Calculated properties

SnAgAu2 in No. 187, -2% biaxial strain in the (0001) plane by DFT-LDA -> strain normal to the (0001) plane 3.029 %